r2SCAN gives Ni3ZnAl2 (space group P4/mmm) a mean atomic volume of 11.7 Å3/atom. r2SCAN predicts that hexagonal CuGeH<sub>2</sub>Tb (space group P6<sub>3</sub>/mmc, No. 194) has a mean atomic volume of 11.8 Å3/atom. r²SCAN+rVV10 predicts that rhombohedral CTeY<sub>2</sub> (space group R-3m, No. 166) has a mean atomic volume of 22.2 Å3/atom. r2SCAN predicts that orthorhombic ordered Ge<sub>0.25</sub>Si<sub>0.75</sub> (space group Pna2<sub>1</sub>, No. 33) has a mean atomic volume of 20.7 Å3/atom. r2SCAN predicts that cubic Nb<sub>3</sub>Re (space group Pm-3n, No. 223) has a mean atomic volume of 17.3 Å3/atom. r2SCAN gives hexagonal GeN<sub>2</sub>Zr<sub>3</sub> (space group P6<sub>3</sub>/mmc, No. 194) a mean atomic volume of 14.5 Å3/atom. r2SCAN predicts that monoclinic SSe<sub>2</sub> (space group P2<sub>1</sub>/c, No. 14) has a mean atomic volume of 30.4 Å3/atom. r2SCAN gives rhombohedral Al<sub>2</sub>F<sub>3</sub>H<sub>3</sub> (space group R32, No. 155) a mean atomic volume of 9.7 Å3/atom. r²SCAN+rVV10 predicts that rhombohedral NdTe<sub>2</sub>Tl (space group R-3m, No. 166) has a mean atomic volume of 35.9 Å3/atom. r2SCAN predicts that cubic barium iodate (Ba(IO<sub>3</sub>)<sub>2</sub>) (space group Pa-3, No. 205) has a mean atomic volume of 23.3 Å3/atom. r²SCAN+U gives Mg30FeVO32 (space group P4/mmm) a mean atomic volume of 9.4 Å3/atom. r²SCAN+rVV10 predicts that tetragonal Bi<sub>2</sub>Hf<sub>2</sub>IrRh (space group P-4m2, No. 115) has a mean atomic volume of 21.6 Å3/atom. r2SCAN predicts that tetragonal B<sub>6</sub>Ba<sub>4</sub>Be<sub>2</sub>Cl<sub>3</sub>NaO<sub>18</sub>Zr<sub>2</sub> (space group P4<sub>2</sub>nm, No. 102) has a mean atomic volume of 14.8 Å3/atom. HSE06 gives orthorhombic Ca<sub>2</sub>GaIn<sub>2</sub>O<sub>8</sub>Sc (space group Pmc2<sub>1</sub>, No. 26) a mean atomic volume of 11.8 Å3/atom. r2SCAN predicts that Ag3CrO4 (space group C2) has a mean atomic volume of 14.5 Å3/atom. r2SCAN gives orthorhombic Mg<sub>5</sub>PdY (space group Cmcm, No. 63) a mean atomic volume of 22.1 Å3/atom.